Crystal; Space group; Case; Theory; Remark; Work function φ [eV]
HfZr5N5; C2/m; (100) surface, 9.6 Å film; r2SCAN; -; 2.9
titanium selenide Ti₂Se; C2/m, no. 12; (100) slab, 13.7 Å film; HISS; -; 4.2
chromium molybdenum arsenide CrMoAs₂; Pmc2₁, no. 26; (010) slab, 6.2 Å film; HSEsol; -; 3.2
yttrium gallium selenide Y₂Ga₂Se; R3̄m, no. 166; (112̄0) slab, 4.1 Å film; r2SCAN; -; 3.7
intermetallic HfCuZn; P6̄m2, no. 187; (112̄0) slab, 12.8 Å film; LDA; -; 4.7
intermetallic Y₅PtZn₄; P4/mmm, no. 123; (110) slab, 7.5 Å film; r2SCAN; -; 3.6
intermetallic CoNi₂Al₂; -; thin (001)-oriented layer, about 7 Å thick (on the ordered crystal's own axes), with Ag for the outermost Ni; HSE12s; doubtful; 4.4
intermetallic La₃Ru₂Cu₄; C2/m, no. 12; (010) slab, 6.3 Å film; PBEsol; -; 3.6
yttrium hafnium nitride YHf₂N₃; P3̄m1, no. 164; (112̄0) slab, 6.5 Å film; r2SCAN; -; 3.1
ordered W₀.₅Mo₀.₅Ru₃; P3̄m1, no. 164; (101̄1) slab, 8.3 Å film; HSEsol; -; 4.9
Au8Zn2Sn; C2/m; (001) surface, 12.8 Å film; optB88-vdW; -; 5.1
intermetallic Nb₃W₄Mo; P4mm, no. 99; (110) slab, 6.7 Å film; PBEsol; -; 4.8
intermetallic TaW₄Mo₅; P4/mmm, no. 123; (101) slab, 12.4 Å film; r2SCAN; -; 3.9
intermetallic RhSn₂; -; thin (101)-oriented layer, about 11 Å thick; HSEsol; -; 4.5
intermetallic V₂Mo₃Cr₄; P3̄m1, no. 164; (101̄0) slab, 10.9 Å film; LDA; -; 4.3
intermetallic BaAgZn₂; R3̄m, no. 166; (112̄0) slab, 9.0 Å film; optB88-vdW; -; 3.1
Ir3Rh; I4/mmm; (100) surface, 9.5 Å film; BLYP; -; 4.9
HfNbCSn; P63mc; (11-20) surface, 8.1 Å film; mBEEF; -; 3.9
yttrium niobium oxide YNb₂O₆; C2/m, no. 12; (010) slab, 5.7 Å film; HISS; -; 3.2
Ga₂S₂Te; R3̄m, no. 166; atomically thin sheet, 1 layer; HSE06+D3(BJ); -; 5.4
Sr5Ca2; C2/m; (010) surface, 8.7 Å film; HSE06; -; 2.6
SnSi₈C; R3m, no. 160; (112̄0) slab, 7.5 Å film; r2SCAN; -; 5.1
PdAg2; Pnma; (100) surface, 11.5 Å film; HSE06; -; 4.4
NbPtGe; P21/m; (010) surface, 5.8 Å film; HSE06; -; 4.6